Q: What does r²SCAN+rVV10 give for H2 adsorbed on SiOCH-like methylated a-SiO2 (2.8 Si-CH3/nm², 1.4 OH/nm²) after MoF6 has reacted with surface O-H to give surface O-MoF5 and release HF (1.45 nm² supercell) (remark: not checked against measurements; one patch of a glass that a learned potential made; the slab may have a lower form)?
A: The molecular adsorption energy (negative if bound) is -0.08 eV.

Task: estimate the rev-vdW-DF2//r²SCAN+rVV10 result for bis(cyclopentadienyl)ruthenium adsorbed on a full inhibitor layer of butylphosphonic acid (bound by BuPO3H2 → PC4H10O3* + ½ H2; 5.6 per nm²), less one molecule per cell, on clean TiN(100) (1.78 nm² supercell) (remark: not checked against measurements).
Answer: molecular adsorption energy (negative if bound) -0.55 eV

Task: estimate the optB88-vdW//r²SCAN+rVV10 result for bis(cyclopentadienyl)ruthenium adsorbed on a full inhibitor layer of butanethiol (bound by BuSH → C4H9S* + ½ H2; 6.1 per nm²) on clean Cu(111) surface (1.48 nm² supercell) (remark: not checked against measurements).
Answer: molecular adsorption energy (negative if bound) -0.52 eV

Task: estimate the r²SCAN+rVV10 result for dicarbonyl(methylcyclopentadienyl)(nitrosyl)molybdenum adsorbed on a full inhibitor layer of butanethiol (bound by BuSH → C4H9* + S* + ½ H2; 2.7 per nm²), less one molecule per cell, on clean W(110) surface (1.48 nm² supercell) (remark: not checked against measurements).
Answer: molecular adsorption energy (negative if bound) -1.03 eV